Within N12, Sn at the Al position in Zr3In2Al (space group P4/mmm) (1 out of 4) is found to have a density of states N(E) averaged over approximately E_F ± 0.4 eV of 0.694 states/eV per atom.
Br at the O position (site 1 of 4) in LiYbW2O8 (space group P2/c) (1 out of 32) was studied in DFT-r2SCAN, where its density of states N(E) averaged over approximately E_F ± 0.4 eV equals 0.335 states/eV per atom.
Within DFT-PBEsol, neutral antisite Be on the W sublattice in hexagonal Laves phase Be2W (supercell of 36 atoms) is found to have a density of states N(E) averaged over approximately E_F ± 0.4 eV of 0.272 states/eV per atom.
Re at the Mo position (next to 2 Mo and 6 V) in V3Mo4 (space group R-3) (1 out of 16) was studied in DFT (LDA), where its density of states N(E) averaged over approximately E_F ± 0.4 eV equals 0.698 states/eV per atom.
Zn at the Ni position in C15 ScNi2 (x_Zn = 6.25%) was studied in DFT-PBEsol, where its density of states N(E) averaged over approximately E_F ± 0.4 eV equals 0.753 states/eV per atom.
L12 AuCu3 was studied in r²SCAN+D3(BJ), where its density of states N(E) averaged over approximately E_F ± 0.4 eV equals 0.279 states/eV per atom.
Mn2Ru5RhGa4 (space group Cm) was studied in DFT-PBEsol (remark: not the ground state), where its density of states N(E) averaged over approximately E_F ± 0.4 eV equals 0.608 states/eV per atom, its near-E_F spin polarization equals 23.28 %, its largest single-site spin moment (m_max) equals 2.766 Bohr magnetons and its excess enthalpy over a mechanical mixture of Cmmm MnRh3Ga2 and Cmmm MnRu3Ga2 equals -6.874 meV atom⁻¹.
Sc4BiSb2 (space group I-42d) was studied in SOGGA, where its density of states N(E) averaged over approximately E_F ± 0.4 eV equals 0.970 states/eV per atom.